DFT results

Formula & Symmetry & System & Theory & V/N [Å^3/atom] \\
\hline
Zn5Se2Te3 & #8 & - & Stillinger-Weber (force field) & 26.1 \\
Cd2Mg2P2BrCl & #5 & +1.5% [010] uniaxial strain & PET-OMAD-S (machine-learned potential) & 27.4 \\
MnCl2 & #12 & biaxially strained by -1% in the (001) plane & rev-vdW-DF2 & 22.0 \\
Ge9Si2C5 & Pm & at 12 GPa & PET-MAD-S 1.6 (machine-learned potential) & 13.8 \\